Computed values

- O interstitial in low-density amorphous InGaZnO4 (5.53 g/cm³): HSE06 (relaxed in HSE06) (remark: a learned potential made the glass; not checked against measurements, and a related check on crystals missed) standard deviation of the effective correlation energy (U) among sites 0.36 eV